| Formula | Case | Functional | Remark | Result |
|---|---|---|---|---|
| elementary step Al(CH3)2F* + * → Al(CH3)F* + CH3* on Rh(211) | - | RPBE//rev-vdW-DF2 | - | barrier height from the adsorbed reactant to the transition state 0.00 eV; ETS relative to the gas-phase reactant -1.29 eV |
| reaction Ir(C2H4)2(Cp)* → Ir(cyclo[CCHCHCHCH])(C2H4)2* + H* on Ir(100) | - | r²SCAN+rVV10//rev-vdW-DF2 | the same calculation in rev-vdW-DF2 missed its lab check | barrier height from the adsorbed reactant to the transition state 0.51 eV; ETS relative to the gas-phase reactant -1.49 eV |
| CH3CH(CH3)OH(ads) → CH3CH(CH3)O(ads) + H(ads) on Ru(0001) with 1.3 nm⁻² of preadsorbed 2,4-dimethylpentadienyl | 1.59 nm² cell, dmpd: 2,4-dimethylpentadienyl | r²SCAN+rVV10//rev-vdW-DF2 | the same calculation in rev-vdW-DF2 missed its lab check on clean surfaces' barriers | barrier height from the adsorbed reactant to the transition state 0.60 eV |
| N2H4* → 2 NH2* on CO-precovered Mo(110) (12.5 CO/nm²) | slab area 1.12 × 10⁻¹⁴ cm² per cell | optB88-vdW//rev-vdW-DF2 | the same calculation in rev-vdW-DF2 missed its lab check on clean surfaces' barriers | barrier height from the adsorbed reactant to the transition state 1.17 eV; reverse activation barrier from the separately adsorbed products 2.45 eV; transition-state destabilisation relative to the clean surface, both energies referenced to the gas (positive = less stable) 1.19 eV |